MnFeNi6 (P4/mmm), at a pressure of 2.5 GPa / WC / net magnetization 1.18 μ_B/atom
Mn4Al11 (P-1), (100) in-plane biaxial strain of +1.2% / LDA / net magnetization 0.07 μ_B/atom
ZrVS4, sheet / PBE / net magnetization 0.17 μ_B/atom
MnNiO2 (C2/m), with the lattice vectors of FeNiO2 / PBE / net magnetization 0.00 μ_B/atom
PdNi7 (C2/m) / WC / net magnetization 0.60 μ_B/atom
SrMn2As2 (P-3m1), ferromagnetic (11-20) planes stacked antiferromagnetically / LDA / net magnetization 0.00 μ_B/atom
Co3PdB2 (Fmm2), +3% uniaxial strain parallel to [001] / WC / net magnetization 0.46 μ_B/atom
Ti3Co3Ge2Si (P-62m) / PBE / net magnetization 0.08 μ_B/atom
SrCr2F8 (C2/m) / r2SCAN / net magnetization 0.00 μ_B/atom
CoNiAl2 (P4/mmm), sheared by +3% between the [100] and [001] axes / PBE / net magnetization 0.14 μ_B/atom
Sc2V2CoCu (P4/mmm) / PBEsol / net magnetization 0.12 μ_B/atom
CuAgGeO3 (Pmm2) / vdW-DF / net magnetization 0.00 μ_B/atom